| formula | symmetry | case | theory | remark | result | measured |
|---|---|---|---|---|---|---|
| La5As4Bi | I4/mmm | - | DFT-PBEsol | - | density of states within about 0.4 eV of the Fermi level 0.187 states/eV per atom | - |
| trigonal Y3Ag2Al (10-10) | P-3m1 | 13.1 Å film | DFT-r2SCAN | - | work function 2.96 eV | - |
| orthorhombic tantalum pentoxide (Ta2O5) | Cmmm | - | DFT-HSE06 | - | computed widest gap near the Fermi level 3.572 eV; computed gap between filled and empty levels 3.572 eV | Ta2O5 (phase not stated): band gap 4.0 eV |
| hexagonal molybdenum phosphide (MoP) | P6_3/mmc | point defect P_i^0, under +1% of biaxial strain in the (0001) plane, 36-atom cell, P-rich | DFT-r2SCAN | doubtful: it includes the strain energy of another functional's geometry | defect formation energy 3.93 eV | - |
| MgAgCl3 | R-3 | (11-20) surface, 13.0 Å film | HSEsol | - | electron affinity 3.74 eV | - |
| tetragonal Ti2VC3 (100) | I4/mmm | 4.5 Å film | PBEsol+DMFT | - | largest lasting moment of a d shell in the paramagnet 0.120 μB; largest instantaneous moment of a d shell 1.769 μB; mass enhancement of the quasiparticles 1.106 | - |
| monoclinic ordered Si0.5Ge0.5 | C2 | point defect V_Si^0 (site 1 of 3), 30-atom cell, Ge-rich | AM05 | doubtful: it includes the strain energy of another functional's geometry | defect formation energy 2.96 eV | - |
| hexagonal Mg2Zr3Pd3 | P6_3/mcm | point defect V_Pd^0, 32-atom cell, from the pure elements | rSCAN | doubtful: it includes the strain energy of another functional's geometry | defect formation energy 2.66 eV | - |
| monoclinic ScInAlN3 | P2/m | - | DFT-HSE06 | - | computed widest gap near the Fermi level 2.397 eV; computed gap between filled and empty levels 2.397 eV | - |
| trigonal Ti2TaB6 | P-31m | point defect V_Ti^0, 54-atom cell | optB88-vdW | - | density of states within about 0.4 eV of the Fermi level 0.189 states/eV per atom | - |
| tetragonal Y4AuAl3 | P4/mmm | - | PET-MAD-S 1.6 (machine-learned potential) | - | energy of formation -0.57 eV/atom | - |
| tetragonal TiAl3N4 (100) | I4/mmm | 8.2 Å film | DFT-r2SCAN | - | density of states within about 0.2 eV of the Fermi level 0.295 states/eV per atom | - |
| triclinic K9Ba9Sb8Te | P1 | middle pair | r2SCAN+rVV10 | - | interaction energy of the pair (negative for attraction) 0.122 eV | - |
| hexagonal YPd2Si | P6_3/mmc | point defect Pd_i^0, 32-atom cell | MS1 | - | density of states within about 0.4 eV of the Fermi level 0.474 states/eV per atom | - |
| orthorhombic ScMo5 (010) | Cmmm | 9.6 Å film | MACE-MPA-0 (machine-learned potential) | - | surface energy 3.67 J/m2 | - |
| TaMoS4 | R3m | Bi substituting for Ta, 1 in 4 | PET-OMat-S (machine-learned potential) | doubtful: it includes the strain energy of another functional's geometry | substitution energy 5.46 eV | - |